First-principles data

We ran r²SCAN+rVV10 on Hg2SiTe4 in I-4 and found that its VB1–VB2 splitting is 0.00 eV.